{"compound": "rhombohedral Na₄HgTlSb", "space_group": "#160", "method": "r²SCAN", "net magnetic moment [μB/atom]": 0.00}
{"compound": "antiperovskite Mn3AgN", "space_group": "Pm-3m", "experiment": "ordered moment = 3.1 μB (for Mn)", "method": "r²SCAN", "largest atomic moment [μB]": 3.30, "magnetisation [T]": 1.96, "size of the spin polarisation at Fermi level [%]": 19, "lead of parallel spins over the best other order [meV per magnetic atom]": 12.1}
{"compound": "orthorhombic Ba₂CaGa", "space_group": "#65", "method": "r²SCAN", "volume [Å³/atom]": 46.0}
{"compound": "trigonal PtPo₂", "space_group": "#164", "method": "r²SCAN+rVV10", "density [g/cm³]": 12.28, "energy above competing phases [meV/atom]": -55, "cohesive energy [eV/atom]": 3.96, "states at Fermi level [per eV per atom]": 0.43}
{"compound": "hexagonal Zr₃O₄F₄", "space_group": "#174", "method": "r²SCAN, of the electrons alone, at long wavelengths", "refractive index": 1.866, "birefringence": 0.330}
{"compound": "Ba2CaO2I2", "space_group": "I4/mmm", "method": "the Bethe-Salpeter equation (on r²SCAN's bands)", "binding energy of the lowest singlet exciton by the Bethe-Salpeter equation [eV]": 0.449, "height of the first bright exciton above the lowest singlet [meV]": 374, "height of the lowest singlet exciton above the lowest triplet [meV]": 11.6}
{"compound": "Chevrel phase NaMo₆S₈", "method": "GGA-PBEsol", "density [g/cm³]": 5.29, "states at Fermi level [per eV per atom]": 0.47}
{"compound": "Na2NbSbO6", "space_group": "P21/c", "method": "HSE", "calculated least direct gap [eV]": 4.34}
{"compound": "hexagonal Ba₇NiGe", "space_group": "#187", "method": "r²SCAN", "largest atomic moment [μB]": 0.21, "magnetisation [T]": 0.03, "size of the spin polarisation at Fermi level [%]": 23}
{"compound": "monoclinic gallium trichloride", "space_group": "#12", "method": "r²SCAN+D4", "net magnetic moment [μB/atom]": 0.00}
{"compound": "Ni3Sn-type MoRh₃", "method": "r²SCAN", "formation energy [eV/atom]": -0.26}
{"compound": "monoclinic RbLiSnO₂", "space_group": "#12", "method": "vdW-DF-cx", "volume [Å³/atom]": 19.0}